DFT results

[PBE] La2FeAlO6 [P4/mmm] (remark: doubtful): largest spin moment on one atom = 2.255 μB